With HSE06, we obtain for a (V_O + 2H) defect near the interface of Al₂O₃ with the GaN(0001) substrate (4.8 Å from the Ga-face GaN (0001) interface (interface 1) into the amorphous Al₂O₃) (remark: one site in one model) a net spin moment, q = 0 of 0.00 μ_B.

With HSE06, we obtain for O interstitial near the polar-face interfaces of SiO₂ on 4H-SiC, model 3 (0.7 Å into the amorphous SiO2 from interface 1, the Si face, (0001), of 4H-SiC against SiO2, bonded to 1 C + 1 Si at charge +2, bonded to 2 Si at charge -2) (remark: one site in one model) a net spin moment, q = -2 of 0.00 μ_B, a length of the shortest bond formed by the O atom, with Si, charge state -2 of 1.616 angstrom and an atomic charge of O in the intrinsic atomic orbital basis, charge state -2 of -0.95 e.

Calculations on an O vacancy near the interface of HfO2 on Ge(001) (2.3 Å into the amorphous HfO2 from interface 2, the lower (001) face of Ge against HfO2, at a site bonded to 3 Hf) with HSE06 (remark: one site in one model) yield a net spin moment, q = +2 of 0.00 μ_B and a minimum Hf–Hf distance across the vacancy (q = +2) of 3.83 angstrom.

Calculations on a missing Si atom near the Al₂O₃/4H-SiC(0001) interface (Si-face (0001) 4H-SiC/Al₂O₃ interface 1, 0.8 Å into the 4H-SiC, 3C+1O coordination) with HSE06 (remark: one site in one model; the defect moves or rebonds away from this site) yield a net spin moment, q = +1 of 1 μ_B, a smallest O-C spacing across the vacancy for defect charge +1 of 1.28 angstrom and a Hirshfeld spin population of the most spin-polarized atom, Si, charge state +1 of 0.39 μ_B.

With HSE06, we obtain for V_Si near the interface of HfO₂/SiO₂ on Si₀.₇₅Ge₀.₂₅(001) strained to Si (distance into Si₀.₇₅Ge₀.₂₅ from interface 4 of 3.1 Å, interface 4 being the lower (001) face of Si₀.₇₅Ge₀.₂₅ against SiO₂, neighbours 2 Ge + 2 Si) (remark: one site in one model) a net spin moment, q = -1 of 1 μ_B, a smallest Si-Ge spacing across the vacancy for defect charge -1 of 2.91 angstrom and a Hirshfeld spin population of the most spin-polarized atom, Si, charge state -1 of 0.36 μ_B.

Calculations on V_N near the Si₃N₄/Si(111) interface (distance to interface 1 = 2.4 Å, in a-Si₃N₄, Si coordination number 3) with HSE06 (remark: one site in one model) yield a net spin moment, q = +1 of 0.00 μ_B and a minimum Si–Si distance across the vacancy (q = +1) of 2.59 angstrom.

With r2SCAN+rVV10, we obtain for one fluorine atom on suspended defect-free graphene (at its landing site) (remark: the spin state depends on the k-mesh) a net magnetic moment of 0.99 μ_B.

With HSE06, we obtain for V_In near the HfO₂/In-terminated InAs(001) interface (6.7 Å into the InAs from interface 2, the lower cation-terminated (001) face of InAs against HfO2, at a site bonded to 4 As) (remark: one site in one model; the defect moves or rebonds away from this site) a net spin moment, q = +3 of 0.00 μ_B and a minimum As–As distance across the vacancy (q = +3) of 2.49 angstrom.

Calculations on zinc interstitial near the heterointerface of an amorphous Al₂O₃ film on amorphous InGa₃Zn₂O₈ (5.8 Å into the amorphous InGa3Zn2O8 from interface 1, bonded to 3 O at charge +2) with HSE06 (remark: one site in one model) yield a net spin moment, q = +2 of 0.00 μ_B, a length of the shortest bond formed by the Zn atom, with O, charge state +2 of 1.850 angstrom and an atomic charge of Zn in the intrinsic atomic orbital basis, charge state +2 of 1.49 e.

With HSE06+D3(BJ), we obtain for H at an interstitial site near the interface between the MoS₂ monolayer and its amorphous SiO₂ overlayer (depth 0.4 Å in 1L-MoS₂ (from interface 1), 1 O neighbours at q = +1, 1 S neighbours at q = -1) (remark: one site in one model) a net spin moment, q = 0 of 1 μ_B, a length of the shortest bond formed by the H atom, with S, charge state 0 of 1.377 angstrom, an atomic charge of H in the intrinsic atomic orbital basis, charge state 0 of 0.09 e and a Hirshfeld spin population of the most spin-polarized atom, Mo, charge state 0 of 0.67 μ_B.

Calculations on Zr on Si's site near the interface of orthorhombic Hf0.5Zr0.5O2(100) on amorphous SiO2 (1.5 Å into the amorphous SiO2 from interface 1, at a site bonded to 4 O) with HSE06 (remark: one site in one model) yield a net spin moment, q = 0 of 0.00 μ_B, a length of the shortest bond formed by the Zr atom, with O, charge state 0 of 1.908 angstrom and an atomic charge of Zr in the intrinsic atomic orbital basis, charge state 0 of 1.62 e.

Calculations on In_Hf defect near the interface between amorphous HfO₂ and the amorphous InGa₃Zn₂O₈ beneath it (distance to interface 2 = 0.6 Å, in a-HfO₂, O coordination number 6) with HSE06 (remark: one site in one model) yield a net spin moment, q = 0 of 1 μ_B, a length of the shortest bond formed by the In atom, with O, charge state 0 of 2.054 angstrom, an atomic charge of In in the intrinsic atomic orbital basis, charge state 0 of 1.16 e and a Hirshfeld spin population of the most spin-polarized atom, O, charge state 0 of 0.50 μ_B.

Calculations on an O vacancy near the interface of amorphous Al₂O₃ on monolayer WSe₂ (distance to interface 2 = 4.9 Å, in a-Al₂O₃, Al coordination number 3) with HSE06+D3(BJ) (remark: one site in one model) yield a net spin moment, q = 0 of 0.00 μ_B and a minimum Al–Al distance across the vacancy (q = 0) of 2.66 angstrom.

Calculations on one chlorine atom on suspended monolayer 1H-MoS₂ with a single top-side sulfur vacancy (arriving from the lower side, at its landing site) with HSE06-D3(BJ) on r2SCAN+rVV10 geometries yield a net magnetic moment of 1 μ_B, a largest antiparallel atomic moment, magnitude in the PAW sphere of 0.29 μ_B, a magnitude of the largest atomic moment in its PAW sphere of 0.63 μ_B and a calculated E_gap(Γ) for a sheet supercell of 80 atoms of 1.20 eV.

Calculations on the oxygen vacancy with an added nitrogen atom near the interface of monoclinic HfO₂(001) deposited on amorphous SiO₂ (d = 5.9 Å from interface 1 into m-HfO₂) with HSE06 (remark: one site in one model) yield a net spin moment, q = +1 of 0.00 μ_B, a length of the shortest bond formed by the N atom, with O, charge state +1 of 1.487 angstrom and an atomic charge of N in the intrinsic atomic orbital basis, charge state +1 of -0.56 e.

With HSE06, we obtain for an O vacancy with added F near the interface of amorphous HfO2 on amorphous Al2O3 (5.5 Å into the amorphous HfO2 from interface 1) (remark: one site in one model) a net spin moment, q = +1 of 0.00 μ_B, a length of the shortest bond formed by the F atom, with Hf, charge state +1 of 2.212 angstrom and an atomic charge of F in the intrinsic atomic orbital basis, charge state +1 of -0.54 e.